Computed values

RPBE-D3//r2SCAN+rVV10 predicts that SiH3(NiPr2)/m-HfO2(001) (clean surface) (coverage 0.95 per nm², reacted: split into SiC6H16N (on Hf and O) and H (on Hf), 1 Si-H bond opened) (remark: not checked against measurements; the surface is metastable, as it has a lower form; other products may be lower) has an adsorption energy with surface reaction, referenced to the gas-phase molecule (exothermic negative) of -2.02 eV.